hexagonal lanthanum(III) oxide, nitrogen substitutional on oxygen complexed with a hydrogen interstitial defect, charge -1, spin 1/2, on the O site with 6 La at a mean 2.73 Å, about C3v symmetry, nucleus: N with 1 H at 1.05 Å and 6 La at 2.67 to 2.83 Å, part of the defect, 1.05 Å from the atom with the most spin; PBEsol on HSE06 geometries (remark: this charge is never the stable one); ¹⁴N isotropic hyperfine coupling constant 2.82 MHz; nitrogen-14 anisotropic hyperfine parameter (A∥ − a)/2 1.56 MHz; CQ(¹⁴N) 2.69 MHz; Voronoi atomic spin population ρ 0.048 electrons
Al2SbAs [P-4m2], C on Sb's site, an ordered alloy, with the pure elements as reservoirs; r2SCAN+rVV10 with HSE06 band edges (remark: not checked against measurements); defect formation energy with EF halfway between the VBM and CBM 1.35 eV; q minimizing the formation energy E_f(q) at EF = Eg/2 above the VBM -1 e
m-HfO2(-111) surface with mixed hydroxylation, 2.3 bridging and 2.3 terminal OH per nm², reaction O-H* + CoCp(CO)2 → O-Co(CO)2* + CpH (first ligand exchange), cell cross-section 1.31 nm² parallel to the surface; r2SCAN+rVV10; d_Co-O (new bond, final state) 1.84 angstrom
tetragonal (P42/nmc) Hf0.5Zr0.5O2 with Gd on 12.5% of the cation sites and F on 6.25% of the anion sites, stress-free, one quasi-random Hf14Zr14Gd4O60F4 cell; LDA (remark: not checked against measurements); mean optical dielectric constant 5.17
third transition state of the Ge-O cleavage reaction in the aqueous etching of GeO by HCl (modeled with the Ge(OH)-OGeOH cluster), 3 further explicit waters, etchant at 1 mol/L, its parts already together, associative path; at this point: H transfer; B3LYP-D4/C-PCM; internuclear distance of the scissile Ge–O bond to the leaving group 1.916 angstrom; magnitude of the imaginary frequency ν‡ 696 cm^-1
P21/c HfO2 with 9.38% of the cations replaced by Sc and 9.38% by V, fully relaxed, single Hf26Sc3V3O64 SQS; HSE06 on r2SCAN+rVV10 geometries (remark: not checked against measurements); highest occupied level relative to that of the polar Pca2_1 phase, aligned at the anions 0.06 eV; conduction-band offset relative to the polar Pca21 phase (anion-aligned) 0.28 eV
a-Y2O3, one N2 molecule, at one cell's bottleneck, in a ring of 4 Y and 4 O atoms, centred 1.33 Å from the nearest atom of the undisturbed glass, closest contact N to O 2.00 Å; r2SCAN+rVV10 (remark: not checked against measurements; a learned potential made the glass; bonds of the glass change; the gas is partly an ion, which semilocal DFT favours; a lower path may be missing; counted from a lower form of the glass); energy barrier for diffusion along the easiest path through the glass (highest point minus lowest-energy site) 3.32 eV
product complex of the gas-phase abstraction Cu(iPr-amd) + O → Cu(CH3CH(CH3)NC(CH3)NC(CH3)CH3) + OH, triplet; iPr-amd: N,N'-diisopropylacetamidinate; PW6B95-D3(BJ)//ωB97X-D3(BJ) (remark: not checked against measurements); 298 K enthalpy referenced to the isolated reactants -359.2 kJ mol⁻¹